DFT results

Crystal	Symmetry	Case	Functional	Calculated minimum direct band gap [eV]
ordered Cd0.2Zn0.8O	Immm	+4.5% uniaxial strain along [010]	LAK	1.014
Ga1 In3 S1 Se3	Cm	+2% biaxial strain in the (100) plane, other dimensions held	LDA	0.226